Computed values

V₄Co₃Os (Im3̄m)
functional: DFT (LDA)
magnetic moment: 0.71 μB/atom